When CuCo6Ni (Pm) is calculated with PBE, the electronic DOS in a window of about ±0.2 eV centered on the Fermi energy is 1.099 states/eV per atom, the spin polarization near the Fermi level is -72.41 % and the maximum site-projected spin moment is 1.686 μ_B.